When Cl5 Er1 Rb2 [Pnma] is calculated with G0W0 from r2SCAN (remark: 4f levels left out), the calculated least direct gap by G0W0, before the exciton is 8.30 eV.